Formula & Symmetry & Case & Functional & Remark & D(E) averaged from about 0.4 eV below to about 0.4 eV above EF [states/eV per atom] \\
\hline
ordered Sn0.25Si0.625Ge0.125 & P3m1, no. 156 & - & DFT-PBEsol & - & 0.087 \\
AlBSb2 & R3m, no. 160 & - & revTPSS & - & 0.084 \\
SiPb & P63mc & Ge substituting for Pb, 1 in 18 & DFT-PBE & - & 0.136 \\
Zr2Ti3N5 & R-3m & O substituting for N (next to 6 Ti), 20% O & r²SCAN+rVV10 & - & 0.440 \\
Cu2Al3 & P-1, no. 2 & neutral aluminum-on-copper antisite defect (Al_Cu), 35 atoms/cell & DFT-PBEsol & - & 0.307 \\
Mo3Ru5 & Pmm2, no. 25 & +3% in-plane biaxial strain, (001)-oriented (hexagonal parent {10-10}) & MS2 & - & 1.025 \\
Nb2W3 & Fmmm, no. 69 & neutral vacant tungsten site (Va_W) (8-fold site), 35 atoms/cell & DFT-r2SCAN & - & 0.615 \\
CoNi2Si6 & Immm & Fe substituting for Co, 1 in 4 & DFT-r2SCAN & - & 0.153 \\
ordered GaP0.5Sb0.5 & P3m1, no. 156 & sulfur at the antimony position (S_Sb), 1 in every 9 substituted & DFT-PBE & doubtful & 0.128 \\
Hg3Sn & C2/m & - & PW91 & - & 0.400 \\
Sn5C3 & P-43m & Si substituting for C, 16.7% Si & DFT-r2SCAN & - & 0.247 \\
rocksalt silver monofluoride & Fm-3m, no. 225 & - & PBE+D3(BJ) & doubtful & 0.161 \\
pyrite-type PtBi2 & Pa-3 & - & SCAN & - & 0.303 \\
YScCo4B4 & P4/mmm, no. 123 & zirconium at the yttrium position (Zr_Y), 1 in every 4 substituted & DFT-PBE & - & 0.472 \\
BaNiS2 & P4/nmm & - & DFT-PBE & - & 0.541 \\
NiAs-type platinum monobismuthide & - & neutral platinum-on-bismuth antisite defect (Pt_Bi), 32 atoms/cell & DFT (LDA) & - & 0.468 \\
PdNi2Si6 & Fmmm, no. 69 & - & LAK & - & 0.274 \\
ordered Ba0.5Sr0.5 & Pm-3m, no. 221 & sodium at the barium position (Na_Ba), 1 in every 16 substituted & DFT-PBE & - & 1.480 \\
YGa2 & P6/mmm, no. 191 & - & RPBE & - & 0.408 \\
ω-titanium & - & neutral titanium interstitial (Ti_i), 36 atoms/cell & DFT (LDA) & - & 1.135 \\
SrAg2Ge2 & I4/mmm, no. 139 & barium at the strontium position (Ba_Sr), 1 in every 5 substituted & DFT-PBEsol & - & 0.326 \\
Li3Au & Fm-3m, no. 225 & neutral vacant gold site (Va_Au), 32 atoms/cell & DFT-PBE & - & 0.345 \\
Pt5S2Se8 & P-3m1 & Cl substituting for Se (site 2 of 4), 1 in 32 & GFN1-xTB (tight binding) & - & 0.331 \\
NbMoB4 & P6/mmm & neutral Mo-on-Nb antisite, 24-atom cell & DFT-PBEsol & - & 0.414 \\